Formula; Symmetry; System; Theory; Remark; Result
BeAg2SnS4; I-42m, No. 121; -; DFT (PBEsol); doubtful: the gap is so narrow that the bands may be inverted; mean electron effective mass 0.09 m_e
Ca4AuAgN2; Amm2, No. 38; -; SevenNet-l3i5+D3(BJ) (machine-learned potential); -; formation energy -0.80 eV/atom
Mg3WN3; Cmcm, No. 63; (001) surface plane, 4.4 Å film; DFT (r2SCAN); -; electron affinity 2.69 eV
Y2Rh2Zn; Immm, No. 71; (100) surface plane, 10.2 Å film; hybrid DFT (HSE06); doubtful; density of states within about 0.2 eV of the Fermi level 0.421 states/eV per atom
LaInSe2; R-3m, No. 166; -; hybrid DFT (HSE06); -; volume 31.9 Å³/atom
Nb4CoAs; P4/mcc; -; rMS-RPBEl; -; density of states within about 0.4 eV of the Fermi level 0.779 states/eV per atom
LaMn2GeSi; I4mm; (100) surface, 8.0 Å film; hybrid DFT (HSE06); -; computed band gap 0.00 eV
HfPt3Pd4; Immm, No. 71; (010) surface plane, 6.0 Å film; DFT (PBEsol); -; work function 5.00 eV
PdGa5; I4/mcm, No. 140; N_i^0, 24-atom cell, Pd-rich; DFT (r2SCAN); doubtful; formation energy 0.61 eV
PtNi2Cu3; P3m1; -; MACE-MPA-0 (machine-learned potential); without LO-TO splitting; highest zone-center phonon frequency 256 cm-1
Bi2S3; R-3c, No. 167; (0001) surface plane, 6.2 Å film; hybrid DFT (HSE06); -; "mean distance to the nearest neighbour 2.625 Å; distance between the film's outermost nuclei 4.726 Å; shortest distance between two atoms 2.570 Å"
Nb4Pt4S15Br; P3m1, No. 156; -; DFT-LDA; -; density of states within about 0.4 eV of the Fermi level 0.343 states/eV per atom
NiCu3; P4/mmm; neutral O interstitial, 32-atom cell; PBEsol+U; -; density of states within about 0.4 eV of the Fermi level 0.397 states/eV per atom
beta-Co; -; (111) surface plane, 6.0 Å film; DFT-LDA; -; net magnetic moment 1.65 μB/atom
Fe4IrCoSi2; P-4m2; neutral Ir vacancy, 32-atom cell; hybrid DFT (HSE06); -; "density of states within about 0.4 eV of the Fermi level 0.277 states/eV per atom; spin polarisation near the Fermi level -8.34 %; net spin moment of the cell 48.88 μB; largest spin moment on one atom 3.163 μB"
Ti6C3SO; C2, No. 5; -; MACE-MPA-0 (machine-learned potential); -; "shear modulus (Hill average) 107.3 GPa; Young's modulus (Hill average) 265.5 GPa; highest zone-centre vibration of the computed cell 589.0 cm⁻¹; energy of mixing from Ti6C3O2 and Ti6C3S2 in the C2/m structure 49.08 meV/atom; Poisson's ratio (Hill average) 0.237; longitudinal speed of sound in a polycrystal 8.147 km/s"
Ta8NiPt3; P422, No. 89; -; DFT (PBEsol); -; "density of states within about 0.4 eV of the Fermi level 0.780 states/eV per atom; shear modulus (Hill average) 105.4 GPa; Young's modulus (Hill average) 277.0 GPa; highest zone-centre vibration of the computed cell 311.2 cm⁻¹; energy of mixing from Ta2Ni and Ta2Pt in the I4/mcm structure -0.618 meV/atom; Poisson's ratio (Hill average) 0.314"
Na2TlBiI6; R3, No. 146; v_Na^0 (site 2 of 2), 30-atom cell; DFT (r2SCAN); -; "mean outward shift of the defect site's first shell of neighbours 0.008 Å; largest shift of a host atom 0.218 Å"
ordered Hf0.5Ti1.5AlC; P3m1, No. 156; C_i^0, 32-atom cell, from the pure elements; r²SCAN+SOC; -; formation energy 1.00 eV
ordered MoIn0.5Ga0.5O4; C2, No. 5; -; DFT (r2SCAN); -; net magnetic moment 0.17 μB/atom
MoWSb3; Cm; -; PET-MAD-S 1.6 (machine-learned potential); -; volume 21.4 Å³/atom
ScU3Cu8Si8; I4mm; -; DFT (r2SCAN); -; "density of states within about 0.4 eV of the Fermi level 0.589 states/eV per atom; spin polarisation near the Fermi level 46.80 %; largest spin moment on one atom 2.230 μB"
Ti2NbAl3; P-3m1, No. 164; (11-20) surface plane, 9.0 Å film; DFT-LDA; doubtful: it includes the strain energy of another functional's geometry; surface energy 1.84 J/m2
Zr3Ir2RhAl3; P-62m, No. 189; -; DFT (PBEsol); -; volume 17.0 Å³/atom
Ti2MoAl8Ni; P3m1, No. 156; -; EAM (force field); -; bulk modulus 73 GPa
Ca2Pt2Sn; Immm, No. 71; (100) surface plane, 8.9 Å film; PET-MAD-S 1.6 (machine-learned potential); -; surface energy 1.00 J/m2
ordered Mg7In0.5Ga0.5; P4/mmm, No. 123; Pb_Ga, 1 in 4; r²SCAN+SOC; doubtful; density of states within about 0.4 eV of the Fermi level 0.350 states/eV per atom
Ag3SF2; Immm, No. 71; (010) surface plane, 7.3 Å film; r²SCAN+SOC; -; density of states within about 0.2 eV of the Fermi level 0.265 states/eV per atom
FeCo2; C2/m, No. 12; (110) surface plane, 6.8 Å film; hybrid DFT (HSE06); -; work function 4.34 eV
Ba2NiN2; I4/mmm, No. 139; -; N12-SX; -; net magnetic moment 0.40 μB/atom
Y3PdZn2; P4/mmm; -; DFT (r2SCAN); -; formation energy -0.58 eV/atom
Ba5Ca; Amm2; (010) surface, 8.5 Å film; r²SCAN+SOC; doubtful: the cells may differ in a second way, such as a distortion that only some of them made, so their differences needn't come from the stated change; density of states within about 0.2 eV of the Fermi level 1.589 states/eV per atom